Task: estimate the transition-state theory on r2SCAN+rVV10 (no better than guessing on published processes) result for the initial uptake of Co(CO)3(NO) with no inhibitor on clean TiN(100) versus amorphous SiO$_{2}$ with a surface OH density of 4.1 per nm² (precursor partial pressure 10 Pa) (remark: this method missed its lab check on sticking probabilities; first steps on ideal surfaces, not a film's selectivity; one patch of a glass that a learned potential made; the slab has a lower form; this approach missed its lab check on selectivity; uptake on TiN(100) may be too high).
Answer: log10 of the uptake rate on TiN(100) over that on SiO2 (150 °C) 14.7, log10 of the uptake rate on TiN(100) over that on SiO2 (250 °C) 12.6 and log10 of the uptake rate on TiN(100) over that on SiO2 (350 °C) 11.0